Computed values

cyclo[CCHCHCHCH] adsorbed on Si-terminated CoSi2(111) precovered with 2.0 Co(Cp) per nm², 1.49 nm² surface supercell | RPBE//rev-vdW-DF2 (remark: the same calculation in rev-vdW-DF2 missed its lab check on clean surfaces; the clean surface's cell may differ in width) | adsorption energy relative to that on the clean surface (positive = destabilized): 0.47 eV
low-density a-InGaZnO₄ (ρ = 5.53 g/cm³), O atom (neighbours Ga at 1.82 Å (which has 4 O), Zn at 1.98 Å (5 O), In at 2.14 Å (4 O); 2.4 Å from the defect) at an O vacancy (charge 0; the missing O was bonded to 1 In and 2 Ga; nearest metals Ga at 1.6 Å, In at 1.7 Å, Ga at 2.5 Å, Zn at 3.0 Å and Ga at 3.5 Å) | LAK with a full core hole on r2SCAN geometries (remark: such values missed their lab check; a learned potential made the glass) | shift in the O K-edge absorption threshold with respect to the same atom without the defect: 0.01 eV | centre-of-gravity shift of the O K-edge absorption spectrum with respect to the same atom in the defect-free cell: -0.04 eV
gaseous NS⁻, triplet, anion of: nitrogen monosulfide | ωB97X-D3(BJ) | N–S distance: 1.579 Å
defective WZ Al₀.₈₃Sc₀.₁₇N ([V_cation] = 4.17% of cation sites, [V_N] = 4.17% of N sites, mutually compensating), no applied stress, one SQS realization with cell contents Al₃₈Sc₈N₄₆ | r2SCAN+rVV10 | mean basal-plane Born effective charge of Al (⊥ c): 2.56 e | mean Z*_33 of Al (3 ∥ c): 2.68 e | mean basal-plane Born effective charge of Sc (⊥ c): 3.00 e | mean Z*_33 of Sc (3 ∥ c): 3.21 e | mean basal-plane Born effective charge of N (⊥ c): -2.64 e | mean Z*_33 of N (3 ∥ c): -2.77 e